With rev-vdW-DF2, we obtain for cyclo[C(CH2CH3)CHCH(O)CHCHCH](ads) + O(ads) → cyclo[C(CHCH3)CHCH(O)CHCHCH](ads) + OH(ads) on Mo(111) (remark: not checked against measurements) a reaction energy relative to isolated adsorbed species, without coadsorbate interactions of 0.17 eV.
Calculations on breakdown of CH2CO already adsorbed on platinum (111) into CH2* and CO* with r2SCAN+rVV10//rev-vdW-DF2 (remark: the same calculation in rev-vdW-DF2 missed its lab check) yield an activation barrier relative to the adsorbed reactant of 0.96 eV and a transition-state level on the energy profile, with the gas-phase reactant as zero of -1.15 eV.
Calculations on the dissociation of adsorbed CH2NH2 into adsorbed CH2NH and H on Ru(10-11) with r2SCAN+rVV10//rev-vdW-DF2 (remark: the same calculation in rev-vdW-DF2 missed its lab check) yield an activation barrier relative to the adsorbed reactant of 0.81 eV.
With rev-vdW-DF2//r2SCAN+rVV10, we obtain for the reaction F* + RuO4 → RuO4F* (bound by one of its O in the place of that F) on amorphous Si3N4 with 4.3 × 10¹⁴ F/cm² and 4.3 × 10¹⁴ NH/cm² (surface cell area 1.16 nm²) (remark: not checked against measurements; its edge-sharing tetrahedra may be unusually reactive; one patch of a glass that a learned potential made; the slab has a lower form) a ΔE_rxn (separated reactants → adsorbed products) of 0.92 eV.
With scalar-relativistic CCSD(T), we obtain for a neutral Si atom interacting with a neutral Nb atom in vacuum (lowest state found, impact parameter b = 0, vs. E_cm) (remark: not checked against measurements) a distance of closest approach at 1 eV of 1.745 Å, a distance of closest approach at 3 eV of 1.666 Å, a distance of closest approach at 10 eV of 1.506 Å, a distance of closest approach at 30 eV of 1.279 Å, a distance of closest approach at 100 eV of 1.016 Å and a distance of closest approach at 300 eV of 0.758 Å.
With optB88-vdW//rev-vdW-DF2, we obtain for the reaction Ti(CH3)* → Ti* + CH3* on N/Ti-terminated TiN(100) (remark: this method puts whole depositions too far uphill) a reaction energy relative to isolated adsorbed species, without coadsorbate interactions of 0.88 eV.
Calculations on the reaction IrCl(CO)3(g) + SiH3CH3(g) → IrSi(s) + 3 CO(g) + H2(g) + CH3(g) + HCl(g) with optB88-vdW//rev-vdW-DF2 (remark: this method missed its lab check, putting depositions too far uphill) yield a reaction energy from total electronic energies of 2.74 eV, a ΔG at 200 °C with each gas at 1 bar of -0.05 eV, a ΔG at 300 °C with each gas at 1 bar of -0.57 eV and a ΔG at 400 °C with each gas at 1 bar of -1.08 eV.
With HISS + one-dimensional multiphonon theory with HSE06 coupling, we obtain for Os on Hf's site in monoclinic HfO2 (space group P21/c) (net spin 2 μB at charge +2 and 3 μB at charge +1) (remark: a lower electronic state was found; the carrier changes its orbital on the way; the host also self-traps holes; from an extrapolated curve; other routes probably dominate; such values missed their lab check badly, and real capture can be far faster) a direct nonradiative multiphonon hole capture cross section at T = 300 K, initial charge state +1 of 1.7e-18 cm².
Calculations on a C atom (bonded to 3 H and C) of intact adsorbed EtOH on hydroxylated wurtzite ZnO(0001) (5.6 bridging OH/nm²) (at a coverage of 0.92/nm²) with HSE06 ΔSCF on r2SCAN+rVV10 geometries (remark: the slab has an unscreened polarization field; the slab's own field lowers the top's lines by roughly 0.2 eV against the substrate's; at best metastable, as a reacted form is lower; a bond of the surface opens) yield a C 1s BE (vs. E_vac of the adsorbate-free surface, one-point calibration to experiment) of 288.71 eV.
With RPBE//rev-vdW-DF2, we obtain for the reaction C2H5* → CH3* + CH2* on Si-terminated Mo3Si(110) (remark: not checked against measurements) a reaction energy relative to isolated adsorbed species, without coadsorbate interactions of 0.38 eV.
With r2SCAN-D4//ωB97X-D3(BJ), we obtain for the ligand-exchange pathway from WOF4 + SiH2Cl2 to WOClF3 + SiH2ClF in the gas phase (remark: not checked against measurements) an enthalpy of reaction at 298 K of -18.3 kJ mol⁻¹.
With ωB97X-D3(BJ), we obtain for gaseous Fe(allyl)2⁺ (quartet, rearranged, cation of: bis(allyl)iron) a zero point energy (ZPE) of 3.944 eV.
With rev-vdW-DF2, we obtain for the decomposition of chemisorbed or physisorbed CH3NH to surface-bound CH3N and H on Ni/Si-terminated NiSi(111) a length of the breaking N-H bond in the transition state of 1.47 Å, an abs(ν_imag) at the TS, rigid slab of 1405 1/cm, a net atomic Bader charges summed over the adsorbate in the transition state of -1.28 e and a ZPE(TS) − ZPE(reactant state) of -0.16 eV.
With rev-vdW-DF2, we obtain for B2* dissociation into 2 B* on the Al/Sc-terminated Al3Sc(111) surface (remark: this method missed its lab check; the surface itself rearranges; an adsorbed atom has sunk below the surface; the saddle has no imaginary mode on a rigid slab) an activation barrier relative to the adsorbed reactant of 2.75 eV.
With scalar-relativistic r2SCAN, we obtain for a neutral V atom interacting with a neutral Mn atom in vacuum (lowest electronic state found, relative to the separated-atom limit) (remark: not checked against measurements) an interaction energy ΔE_int at 0.2 Å of 10696.4 eV, an interaction energy ΔE_int at 0.25 Å of 6557.5 eV, an interaction energy ΔE_int at 0.3 Å of 4193.6 eV, an interaction energy ΔE_int at 0.35 Å of 2811.3 eV, an interaction energy ΔE_int at 0.4 Å of 1973.5 eV and an interaction energy ΔE_int at 0.45 Å of 1438.5 eV.
With r2SCAN ΔSCF on r2SCAN+rVV10 geometries, we obtain for a C atom (bonded to 3 H and Al; one of 2 alike) of intact adsorbed AlMe2Cl on pristine NiAl(110) (at a coverage of 1.08/nm²) (remark: not checked against measurements) a C 1s core-electron binding energy shift (ΔCEBE) relative to C attached to 3 H and Al in an isolated (CH3)2AlCl molecule, once the adsorbate-free surface's work function is added of -2.27 eV, an initial-state part of the C 1s shift (relative to C bonded to 3 H and Al in gaseous AlMe2Cl, after adding the adsorbate-free surface's work function) of -0.22 eV and a final-state (screening) part of the C 1s shift (relative to C bonded to 3 H and Al in gaseous AlMe2Cl, after adding the adsorbate-free surface's work function) of -2.05 eV.
With ωB97M-V//ωB97X-D3(BJ), we obtain for the splitting of a free SiBr3 molecule into neutral SiBr2 and Br fragments (remark: not checked against measurements) a ΔE_diss(0 K) of 1.99 eV.
With r²SCAN, we obtain for Si-site Ni impurity at the 90-degree Shockley partial dislocation in cubic Si (space group Fd-3m) (Burgers vector 1/6⟨112⟩, line along ⟨110⟩, glide plane (111), core structure: glide set, with the double-period reconstruction, one defect per 15.4 Å of line) a nearest-neighbor distance of Ni at the dislocation core, charge state 0 of 2.22 Å, a Löwdin charge on Ni at the dislocation core in charge state 0 of 0.53 e, a distance from the dislocation core center to the most stable site, q = 0 of 0.9 Å and an excess Voronoi volume, in the undecorated dislocation core, of the lowest-energy site for defect charge 0 of 0.8 %.
With HSE06 + transition-state theory with a kT/h prefactor, we obtain for a Ge dangling bond bonded to two Si atoms and one Ge atom near the interface between SiO2 and fully relaxed Si0.25Ge0.75(001) (1.4 Å into the Si0.25Ge0.75 from interface 1, total charge +1, reaction: Ge-H + H in a bond of the channel → bare Ge + H2) (remark: one path at one site in one model; this method missed its lab check) a common logarithm of the zero-point-corrected back-reaction rate in s⁻¹ at 125 °C of 2.5 and a common logarithm of the zero-point-corrected back-reaction rate in s⁻¹ at 400 °C of 7.0.
Calculations on V_O containing one H in amorphous In_5Ga_1Zn_3O_x with HISS (remark: a learned potential made the glass; not checked against measurements) yield a reaction energy per H for filling the vacancy with H from H2(g), standard deviation over sites (q = 0 empty, q = +1 filled, E_F at CBM) of 0.38 eV and a reaction energy per H for filling the vacancy with H from H2(g), standard deviation over sites (q = +2 empty, q = +1 filled, E_F at CBM) of 0.27 eV.
With LC-ωPBE, we obtain for a Si dangling bond (backed by two Ge and one Si) near the interface of HfO2/SiO2 on Si0.75Ge0.25(001) strained to Si (0.6 Å into the Si0.75Ge0.25 from interface 4, the lower (001) face of Si0.75Ge0.25 against SiO2, total charge 0, reaction: Si• + HF → Si-F + H) (remark: one path at one site in one model; a route with other bond changes is lower; the released atom ends up bonded, not free; not checked against measurements) a forward activation energy of 1.92 eV and a reverse activation energy of 1.82 eV.
Calculations on an H atom (neighbours Ga at 1.55 Å (which has 4 O); nearest O at 2.52 and 2.56 Å) at an O vacancy holding one H (charge 0; as H on metal; the missing O was bonded to 3 Ga; nearest metals Ga at 1.2 Å, Ga at 1.8 Å, Ga at 2.5 Å, Ga at 3.1 Å and Ga at 3.2 Å) in Ga2O3 with an amorphous structure with r²SCAN (remark: not checked against measurements; a learned potential made the glass; this form is never the stable one in HSE06) yield an isotropic ¹H HFCC of 19.1 MHz, a ¹H hyperfine interaction along the principal axis of weakest coupling of 16.8 MHz, a middle eigenvalue of the ¹H hyperfine matrix (ordered by magnitude) of 18.1 MHz and a largest-magnitude eigenvalue of the ¹H hyperfine matrix of 22.3 MHz.
Calculations on the aqueous equilibrium [Mg(H2O)6]²⁺ + F⁻ ⇌ [MgF(H2O)5]⁺ + H2O with LC-ωPBE-D3(BJ)/SMD//B3LYP-D4 with no outer waters (remark: the same calculation in ωB97M-V/SMD missed its lab check; the method's mean absolute error on like measurements is 8.8 log units) yield a log10 of the association constant at 25 °C of 13.1.
Calculations on an O atom (bonded to 1 In and 2 Zn at 1.88 to 2.01 Å) in a-InGaZnO4 (low density, 4.75 g/cc) (sample 2, generated by quenching, no defect introduced) with LAK on r2SCAN geometries (remark: such values missed their lab check; a learned potential made the glass) yield a ¹⁷O NMR quadrupolar coupling parameter C_Q of 4.60 MHz.
Calculations on fluorine trapped by the tungsten vacancy in cubic WN (space group Pm-3m) with r²SCAN (remark: not checked against measurements; the lowest interstitial has a host atom off its site, which may take a high barrier to reach; in the undisturbed crystal it would dissolve less, bind to vacancies much more strongly and perhaps move faster) yield a log10 of the vacancy-to-host-atom ratio at which half of the fluorine is trapped at 100 °C of -45.7, a log10 of the vacancy-to-host-atom ratio at which half of the fluorine is trapped at 400 °C of -25.6 and a log10 of the vacancy-to-host-atom ratio at which half of the fluorine is trapped at 800 °C of -16.3.
Calculations on the aqueous cleavage of the Si-O bond of SiH2(SiH3)-OH (a cluster model of silicon) by F⁻ (3 further explicit waters, etchant at 1 mol/L, associative path) with DLPNO-CCSD(T)/CBS//B3LYP-D4 plus ωB97M-V/SMD solvation (remark: this method missed its lab check; rough, as its top isn't a saddle) yield a Gibbs free energy barrier at 25 °C (largest rise from the reactants or any preceding minimum) of 85.2 kJ mol⁻¹ and a log10 of the pseudo-first-order Eyring rate constant per bond in s⁻¹ at 25 °C and 1 mol/L etchant of -2.1.
Calculations on the reaction Ge(OH)3-OGe(OH)3 + CH3COOH (aq, Ge-O cleavage, GeO2 cluster model) (1 M etchant, 3 more waters treated explicitly, associative channel) with B3LYP-D4/C-PCM (remark: this method missed its lab check) yield a Gibbs free energy at 25 °C of the upper point relative to the lower point (points taken from the ωB97M-V barrier) of 23.7 kJ mol⁻¹.
Calculations on the reaction [CH3O3S]* + Mo(CO)6 → [CH3O3S]Mo(CO)5* + CO at a full inhibitor layer of methanesulfonic acid (bound by MeSO3H + OH* → CH3SO3* + H2O; 3.6 per nm²), less one molecule per cell, on a-Al2O3 with a surface OH coverage of 7.2 per nm² (at a gas pressure of 10 Pa, in a 1.11 nm² simulation cell) with transition-state theory on rev-vdW-DF2//r2SCAN+rVV10 (remark: not checked against measurements; one patch of a glass that a learned potential made; the slab has a lower form; with estimated vibrations) yield an Arrhenius activation energy at 250 °C, relative to the adsorbed state of 1.39 eV, a log10 of the forward rate constant from the adsorbed state (s⁻¹) at 250 °C of -0.6, a log10(k_−1/s⁻¹) for the reverse step at 250 °C of 8.2 and a log10 of the reaction probability at 250 °C of -13.1.
With DD-RSH-CAM, we obtain for the B interstitial (B_i) in 2H-MoS2 (space group P6_3/mmc) (remark: a lower state may be missing; a charge may not be stable; a further charge may be stable; this method missed its lab check) a maximum stable charge state, q_max of 3 e.
Calculations on CoSi2 (space group Fm-3m) (fluorite-type structure, in uniaxial strain normal to (110), lateral lattice held) with r²SCAN (remark: not checked against measurements; in r2SCAN an instability sets in before the peak) yield a theoretical strength σ_th without Poisson contraction (uniaxial strain, first Cauchy stress peak) of 33.0 GPa, an engineering strain corresponding to the ideal tensile strength of 24 % and a ratio of theoretical strength to longitudinal modulus of 0.103.
Calculations on the gas-phase dissociation GaMe(NH2)2 → Ga(NH2)2 + CH3 with PBE0-D3(BJ)//ωB97X-D3(BJ) (remark: not checked against measurements) yield a ΔE_diss(0 K) of 3.26 eV.
Calculations on hexagonal CaZnPb (space group P6_3/mmc) (crystal structure from r2SCAN) with r2SCAN + Boltzmann transport with a constant mean free path (remark: this method missed its lab check; the mean Hall coefficient's sign depends on the scattering that is assumed; so anisotropic that a polycrystal's value can lie far from the mean) yield a low-field Hall coefficient R_0 for H ∥ a at T = 295 K of -67.3 ×10⁻¹⁰ m³/C, a weak-field ordinary Hall constant at 295 K for a c-axis field (positive if hole-like) of -20.3 ×10⁻¹⁰ m³/C and an ordinary Hall coefficient R_0 in the weak-field limit at 295 K, averaged over directions (negative for electron-like carriers) of -51.6 ×10⁻¹⁰ m³/C.